Calculated properties

1. α-cristobalite SiO2(101) with 4.9 single silanols per nm², Hf atom (in Cl3HfOZn; bonded to O and 3 Cl) of the adsorbed product of the step Zn-O-H* + HfCl4 → Zn-O-HfCl3* + HCl (earlier: ZnMe2 binds at O-H and loses Me as CH4, then H2O replaces the grafted group's Me with OH, releasing CH4), coverage 0.61 per nm²: r²SCAN+rVV10 (remark: the product may have lower forms) bond length Hf-O 1.84 Å, shortest bond length Hf-Cl 2.33 Å, longest bond length Hf-Cl 2.36 Å, height above the adsorbate-free surface's top heavy atom 2.4 Å
2. clean Ru(0001) surface, TiBr4 adsorbed, 1.01 nm² cell: transition-state theory on optB88-vdW//r²SCAN+rVV10 (remark: not checked against measurements; the adsorbed molecule has a nearly broken bond) Arrhenius activation energy of molecular desorption (250 °C) 3.54 eV, log10 of the rate constant of molecular desorption in s⁻¹ (150 °C) -24.9, log10 of the rate constant of molecular desorption in s⁻¹ (250 °C) -16.9, log10 of the rate constant of molecular desorption in s⁻¹ (350 °C) -11.4, log10 of the rate constant of molecular desorption in s⁻¹ (450 °C) -7.5
3. TiN(100) (clean surface), O atom (bonded to C, and to Ti of the surface; O-C 1.23 Å, O-surface Ti 2.13 Å) of intact adsorbed tricarbonyl(1,3-cyclohexadiene)ruthenium, coverage 0.86 per nm²: r²SCAN on r²SCAN+rVV10 geometries Bader charge of O (ground state) -1.24 e, Bader charge of O (with the core hole, counting its charge) -0.79 e, adsorbate's gain of Bader electrons with the core hole (which overstates the charge transfer) 0.80
4. rutile GeO2 [P42/mnm], Co on Ge's site, in its lowest form at each charge: r2SCAN (remark: the supercell may bias an open shell's anisotropy; not checked against measurements) slope of the formation energy with tensile biaxial strain in the (001) plane (charge -2, Fermi level at the valence band top) -126 meV/%, slope of the formation energy with tensile strain under uniaxial stress along [100] (charge -2, Fermi level at the valence band top) -33 meV/%
5. one Ar atom on free-standing monolayer h-BN with a divacancy: r²SCAN+rVV10 (remark: r2SCAN+rVV10 missed its lab check on the few such cases measured; bonds of the sheet break open) energy relative to the free gas (at the transition state for passing through) 2.68 eV, barrier to pass through the sheet from its physisorption well 2.78 eV
6. layered hexagonal (held flat) Zn0.67Mg0.33O with uncompensated vacancies on 2.08% of the O sites, stress-free, one quasi-random Zn32Mg16O47 cell: PBEsol (remark: not checked against measurements) lattice constant a 3.436 Å, lattice constant c 4.361 Å
7. gas-phase DEA reaction SiH2F + e⁻ → SiHF⁻ + H: PBE0-D3(BJ)//ωB97X-D3(BJ) (remark: not checked against measurements) thermochemical threshold energy at 0 K 1.68 eV
8. GeF3-GeH3 + F⁻ reaction in water (Ge-Ge cleavage, Ge cluster model), 3 further explicit waters, etchant at 1 mol/L, associative path: r²SCAN-D4/SMD//B3LYP-D4 (remark: this method missed its lab check; ωB97M-V's barriers for Ge and SiGe are far above those from measured etch rates) Gibbs energy barrier at 25 °C (largest rise from the reactants or any minimum reached first) 128.0 kJ/mol, log10 of the Eyring rate per bond in s⁻¹ (25 °C, 1 mol/L of etchant) -9.6
9. clean Mo(110) surface, C atom (in CH3OS; bonded to 3 H and S) of reacted MeSO3H (split into CH3OS (on Mo), O (on Mo) and OH (on Mo)), coverage 0.89 per nm²: PBEsol ΔSCF on r²SCAN+rVV10 geometries (remark: its lab check passed, but had no case like this; other products may be lower) core-level C 1s binding energy (from the Fermi level, calibrated to one measured line) 284.96 eV
10. amorphous Si3N4 with surface densities of 4.3 NH2 and 4.3 NH per nm², (1,3-cyclohexadiene)(p-cymene)ruthenium adsorbed on a full inhibitor layer of acetylacetone (enol) (bound by Hacac + NH2* → C5H7O2* + NH3; 3.4 per nm²), less one molecule per cell,, 1.16 nm² cell: r²SCAN+rVV10 (remark: crowded by its periodic images; one patch of a glass that a learned potential made; the slab has a lower form) shortest distance from the molecule's H to an inhibitor's H 2.01 Å, height of the precursor's Ru above the undisturbed layer's top heavy atom 2.1 Å, net Bader charge of the adsorbed molecule 0.01 e
11. gaseous Co(CO)2(NO)(NH3), name: amminedicarbonyl(nitrosyl)cobalt: ωB97M-V//ωB97X-D3(BJ) (remark: spin-contaminated) change in the cation's energy on relaxing from the neutral's geometry -0.56 eV
12. S at the asymmetric 35.4° grain boundary (1 -4 1)/(-11 -4 5) (Σ27) in L12 Al3Sc, lowest arrangement found, 1.88 solute atoms per nm²: RPBE (remark: not checked against measurements; the solute changed the boundary's structure; a lower structure may exist) segregation energy from its most stable site in bulk Al3Sc (negative if bound) (mean per solute atom) -3.41 eV